DFT results

* intermetallic NbCo2Ir in Cmcm, orthorhombic: r2SCAN ω_p 3.32 eV, r.m.s. Fermi speed 3.32 ×10⁵ m/s, ρ·λ 16.0 ×10⁻¹⁶ Ω m², minimum plasma frequency 2.81 eV, largest principal value of ω_p 3.63 eV, resistivity–mean free path product along the best axis 13.3 ×10⁻¹⁶ Ω m²
* intermetallic CaNi4In6 in I-42m, tetragonal: r2SCAN magnitude of e²qQ/h at the Ni site 8.24 MHz, highest ν_NQR(Ni) 4.67 MHz
* C4H10N8NiS2 in C2/c: r2SCAN+rVV10 calculated bandgap energy 2.33 eV
* intermetallic IrAl3 in Cmcm, orthorhombic: r2SCAN CIE 1976 lightness 77, a* coordinate in CIELAB color space 1, CIELAB b* 3, colour coordinate C* (CIELAB) 3
* intermetallic Ca2CuGa3 in Cm, monoclinic: r2SCAN single-crystal elastic constant C46 12.1 GPa
* lanthanum rhodium phosphide (LaRh5P2) in Immm, orthorhombic: r2SCAN reflectance (λ = 450 nm) 53 %, reflectance (λ = 550 nm) 55 %, reflectance (λ = 633 nm) 56 %, reflectance (λ = 650 nm) 56 %
* bismuth diselenide in C2/m, monoclinic: r2SCAN+rVV10 6s orbital population per Bi atom (occupied states) 1.9, bismuth 6s band centre (filled states only, valence band top at zero) -10.44 eV, 6p orbital population per Bi atom (occupied states) 2.4, 4p orbital population per Se atom (occupied states) 4.4, selenium 4p band centre (filled states only, valence band top at zero) -2.54 eV
* rubidium iron molybdate in P-3, trigonal: r2SCAN+U hydrostatic pressure coefficient of the energy gap 72.1 meV/GPa, calculated derivative of the band gap with respect to ln V -1.05 eV, calculated dE_g^dir/d ln V -1.01 eV, logarithmic derivative of the magnetic moment with respect to volume 0.01, B 14.6 GPa
* Sr6Cu2In in Immm: r2SCAN net magnetization 0.05 μB/atom
* Cs4CaPb3F12 in Im-3m: r2SCAN electric field gradient (EFG) V_zz at cesium nuclei -1.79 ×10²¹ V/m², η_Q(Cs) 0.00, magnitude of e²qQ/h at the Cs site 0.148 MHz, highest ν_NQR(Cs) 0.032 MHz, electric field gradient (EFG) V_zz at calcium nuclei 0.00 ×10²¹ V/m², electric field gradient (EFG) V_zz at lead nuclei 8.84 ×10²¹ V/m²
* CaP4O11 in P21/c: r2SCAN shifted to the HSE06 gap refractive index n (λ → ∞) 1.50, optical dielectric constant 2.26, index of refraction at 589 nm 1.51, long-wavelength refractive-index anisotropy 0.027, Δn(589 nm) 0.028, Abbe number 80 [observed: CaP4O11 (phase not stated): refractive index = 1.499 (at 589 nm, greatest principal value)]
* NiAs in P-6m2: r2SCAN wavelength of the reflectance dip 400 nm, minimum reflectance of the dip 31 %